First-principles data

Formula	Space group	Case	Functional	Magnetic moment per atom [μB/atom]	measured
CoFe	Pm-3m	-	PBE	2.19	saturation moment per atom 2.4 μB (nearly complete atomic order)
NiAs-type chromium monotelluride	-	(11-20) facet, slab thickness = 6.1 Å	PBEsol	1.82	-
FeNi3B4	Amm2	(010) surface, 5.7 Å film	PBEsol	0.13	-
Ni₂Fe₃	I4/mmm	(110) facet, slab thickness = 5.3 Å	PBE	1.96	-